DFT results

trigonal Cr2Mn intermetallic in P-3m1, (11-20) surface, 9.8 Å slab by r2SCAN → E_vac − EF 4.96 eV